Computed values

Q: What does HSE06 with spin–orbit coupling give for holes in LaAgSnTe3 (P21/m)?
A: The 600 K Seebeck coefficient when doped to 1e+18 carriers per cubic centimeter is 478 μV/K, the 600 K Seebeck coefficient when doped to 1e+19 carriers per cubic centimeter is 284 μV/K, the 600 K Seebeck coefficient when doped to 1e+20 carriers per cubic centimeter is 120 μV/K and the 600 K Seebeck coefficient when doped to 1e+21 carriers per cubic centimeter is 39 μV/K.

Q: What does r²SCAN with spin–orbit coupling give for holes in Ba₂DyBiO₆ (Fm3̄m)?
A: The 600 K Seebeck coefficient when doped to 1e+18 carriers per cubic centimeter is 820 μV/K, the 600 K Seebeck coefficient when doped to 1e+19 carriers per cubic centimeter is 622 μV/K, the 600 K Seebeck coefficient when doped to 1e+20 carriers per cubic centimeter is 424 μV/K and the 600 K Seebeck coefficient when doped to 1e+21 carriers per cubic centimeter is 228 μV/K.